substitutional defect Te_S in an unsupported 2H-MoS<sub>2</sub> sheet one monolayer thick | rev-vdW-DF2 | most stable charge with Fermi level in mid gap: 0.00 e
an adatom of Mo on free-standing monolayer h-BN | dielectric-dependent range-separated hybrid r2SCAN (remark: a further charge may be stable) | most stable charge with Fermi level in mid gap: 0.00 e | highest stable charge: 1 e | lowest stable charge: -1 e
substitutional defect Sb_W in an unsupported 2H-WS<sub>2</sub> sheet one monolayer thick | HSE06 hybrid DFT | most stable charge with Fermi level in mid gap: -1 e | highest stable charge: 1 e | lowest stable charge: -1 e
substitutional defect Rh_W in an unsupported 2H-WSe<sub>2</sub> sheet one monolayer thick | r2SCAN+rVV10 | most stable charge with Fermi level in mid gap: 0.00 e
substitutional defect Sc_Mo in an unsupported 2H-MoSe<sub>2</sub> sheet one monolayer thick | rev-vdW-DF2 | most stable charge with Fermi level in mid gap: -1 e
osmium ad-atom on a single freestanding sheet of 2H-phase MoTe<sub>2</sub> | HSE06 hybrid DFT | most stable charge with Fermi level in mid gap: 0.00 e | highest stable charge: 1 e | lowest stable charge: -1 e
Ti interstitial embedded within the layer of free-standing monolayer InSe | HSE06 hybrid DFT | most stable charge with Fermi level in mid gap: 1 e | highest stable charge: 2 e | lowest stable charge: -1 e
Co atom at an interstitial site inside a suspended 1T-PtSe<sub>2</sub> monolayer | HSE06 hybrid DFT (remark: a charge is only barely stable) | most stable charge with Fermi level in mid gap: 0.00 e | highest stable charge: 1 e | lowest stable charge: -1 e
substitutional F on the S site in freestanding GaS monolayer | rev-vdW-DF2 | most stable charge with Fermi level in mid gap: 1 e